DFT results

formula  system  functional  remark  lower limit of log10 of the uptake-rate ratio W(110)/SiO$_2$ at 250 °C  lower limit of log10 of the uptake-rate ratio W(110)/SiO$_2$ at 350 °C  upper bound for the uptake rate on W(110) relative to that on SiO$_2$, as log10, at 250 °C  upper bound for the uptake rate on W(110) relative to that on SiO$_2$, as log10, at 350 °C
clean W(110) vs. amorphous SiO$_2$ with 4.1 OH/nm²  initial uptake of tricarbonyl(trimethylenemethane)ruthenium after the inhibitor aniline (100 Pa; a layer with a one-molecule gap in each cell wherever it stays), 10 Pa precursor partial pressure  transition-state theory on r2SCAN+rVV10 (no better than guessing on published processes)  this method missed its lab check on sticking probabilities; first steps on ideal surfaces, not a film's selectivity; one patch of a glass that a learned potential made; the limits are for a further step that takes 1 s or no time; the reference surface relaxed to a lower form; the slab has a lower form; this approach missed its lab check on selectivity; uptake on W(110) may be too high  7.3  7.0  8.8  10.3